Calculations on cleavage through a sheet of Mg on Cu sites in the (100) plane of copper (Cu) (Fm-3m) (3.92 Mg per nm² or 1 per 4 primitive cells of the plane, neutral cell, cut between atomic planes 1.79 Å apart, with Mg in the crystal before cleaving) with r2SCAN yield a QTAIM atomic charge q(Mg) of 1.53 e, a nearest Mg–Cu separation of 2.527 Å and a dilation normal to the plane of the sheet of 0.19 Å.

Calculations on an added Mg atom in a-SiCN:H (H content 21 at.%) (charge +2, mean over cells' lowest sites) with r2SCAN (remark: the glass is a bond-switching model; the guest binds to a flaw of the glass in some cells) yield an electrons lost by Mg according to Bader charge analysis of 1.73 e and a total magnetization of 0.0 Bohr magnetons.

With r2SCAN, we obtain for Mg_i in amorphous Ru80P20 (relaxed from the largest voids, mean over sites) (remark: a learned potential made the glass) a Bader charge of Mg at the saddle point of the lowest-barrier hop of 1.60 e, a Bader volume of Mg at the transition state of the easiest hop of 5.1 Å3, an on-site magnetic moment of magnesium at the saddle point of the lowest-activation-energy hop of 0 Bohr magnetons and a minimum Mg–neighbour separation at the saddle point of the most facile hop of 2.47 Å.

With r2SCAN on r2SCAN+rVV10 geometries, we obtain for a surface Mg atom (bonded to 5 O; 1.1 Å below the adsorbate-free surface's top heavy atom) beside intact adsorbed SiH2Cl2 on OH-terminated MgO(111) with a bridging OH density of 13.1 nm⁻² (coverage 1.09 per nm²) (remark: at best metastable, as a reacted form is lower; a bond of the surface opens) a ground-state q_Bader(Mg) of 1.67 e and a final-state partial charge on Mg from Bader analysis, including the charge of the core hole of 2.29 e.